First-principles data

Within HSE06+D3(BJ), the Va_Sn (q = 0) defect (site 1 of 2) in monoclinic ZnSn2Mg3O6 in No. 6 (supercell size: 24 atoms) is found to have a calculated widest gap in the density of states around E_F of 1.427 eV and a calculated HOMO-LUMO gap of 1.421 eV.
Within r2SCAN meta-GGA, the Au_i (q = 0) defect in tetragonal AuHf4S8 in No. 119 (26-atom simulation cell, with respect to the elemental phases) is found to have a formation energy of 1.32 eV.
A (100)-oriented film of dinickel silicide (roughly 8 Å in thickness, outermost Ni sites occupied by Pd) was studied in DFT (PBEsol), where its mean nearest-neighbor separation equals 2.241 angstrom, its separation of the outermost nuclei along the surface normal equals 7.398 angstrom and its distance from a substituted site to the nearest host atom in the film equals 2.366 angstrom.
Nb4MoGe3 in I4/mcm was studied in v2-sregTM, where its near-Fermi-level density of states (DOS, window half-width ≈ 0.4 eV) equals 0.585 states/eV per atom.
Within DFT (PBEsol), rhombohedral SnGe3 in No. 160 is found to have a near-Fermi-level density of states (DOS, window half-width ≈ 0.4 eV) of 0.087 states/eV per atom.
Within MACE-MPA-0 (machine-learned potential), TiBi2 in I4/mcm is found to have a formation enthalpy of -0.16 eV atom⁻¹.
The Cd_Ti defect in monoclinic Al2Ti in No. 12 (sublattice concentration 1/18) was studied in vdW-DF-C09 (remark: doubtful: it includes the strain energy of another functional's geometry), where its substitution energy equals 2.15 eV.
The Cd_Mg defect in hexagonal Bi5La3Mg in No. 193 (sublattice concentration 1/4) was studied in r2SCAN meta-GGA, where its near-Fermi-level density of states (DOS, window half-width ≈ 0.4 eV) equals 0.577 states/eV per atom.
Within HISS, a 2D slab of monoclinic ScSb5Se6Te3 in No. 8 (2 monolayers) is found to have a calculated direct band gap of 0.702 eV.
A neutral In vacancy (site 3 of 4) in In4GaAl2As7 in R3m (42-atom cell) was studied in r2SCAN meta-GGA, where its mean outward relaxation of the nearest neighbours around the defect equals -0.340 angstrom and its largest displacement of a host atom equals 0.372 angstrom.
Within r2SCAN meta-GGA, a neutral Ba vacancy in BaSrPdAg in F-43m (32-atom cell) is found to have a mean outward relaxation of the nearest neighbours around the defect of 0.165 angstrom and a largest displacement of a host atom of 0.319 angstrom.
Within SevenNet-0 (machine-learned potential), tetragonal NbScSi in No. 139 is found to have an incompressibility of 125 GPa.
Within SCAN+rVV10, the tetragonal AlIr2W(110) surface in No. 123 (10.0 Å thick film) is found to have an electron work function of 5.01 eV.
The (100) surface of Cs3VO2S2 in Imm2 (16.3 Å film) was studied in vdW-DF3-opt2, where its electron affinity (EA) equals 2.08 eV.
Within DFT (PBEsol), the monoclinic Zn4CdSe2Te3(010) surface in No. 8 (4.2 Å thick film) is found to have a valence band maximum below the vacuum level of 5.52 eV.
Within rVV10, the Sb_Sn defect (next to 3 Br and 3 I) in trigonal Sn3Br2I4 in No. 164 (sublattice concentration 1/12) is found to have a substitution energy of 1.85 eV.
The C_i (q = 0) defect in tetragonal ZnAu4Sr2Ge3 in No. 115 (supercell size: 30 atoms) was studied in r2SCAN+D3(BJ)-ATM, where its near-Fermi-level density of states (DOS, window half-width ≈ 0.4 eV) equals 0.368 states/eV per atom.
Within HSE06 hybrid DFT, the Li_Al defect in θ-CuAl2 in No. 140 (6.25% Li doping) is found to have a near-Fermi-level density of states (DOS, window half-width ≈ 0.4 eV) of 0.292 states/eV per atom.
the alpha-IrV(100) surface in No. 65 (5.8 Å thick film) was studied in HSE06 hybrid DFT, where its near-Fermi-level density of states (DOS, window half-width ≈ 0.2 eV) equals 0.521 states/eV per atom.
A neutral Li interstitial in Y6ScGaN8 in R-3m (48-atom cell, from the pure elements) was studied in r2SCAN+D3(BJ)-ATM, where its formation energy equals 1.44 eV.
hexagonal Zn3SeTe2 in No. 186 was studied in DFT (PBEsol), where its hole effective mass (harmonic mean over directions) equals 0.208 m_0, its G_H equals 24.29 GPa, its Young's modulus (Voigt–Reuss–Hill average) equals 63.31 GPa, its elastic tensor component C11 equals 87.81 GPa and its elastic tensor component C12 equals 39.94 GPa.
the tetragonal PbBaCl4(101) surface in No. 123 (12.2 Å thick film) was studied in r2SCAN meta-GGA, where its surface energy equals 0.20 J m-2.
Within r2SCAN+D4, monoclinic BiSrO2Cl in No. 11 is found to have a CBM effective mass of 0.84 m_0.
Within EV93, the cubic AlIrTaLi(110) surface in No. 216 (15.1 Å thick film) is found to have a calculated band-gap energy of 0.00 eV.